Simulation summary

compound; case; theory; remark; mean ICOHP per F–La bond, added F with 3 La neighbours [eV]; mean F-La bond order (ICOBI) for added F bonded to 3 La
rearranged hydroxylated hexagonal La₂O₃(0001) surface with OH groups, after substitution of F for 7.5 OH per nm²; 1.20 nm² cell; r²SCAN+rVV10; from a provisional projection; -2.62; 0.29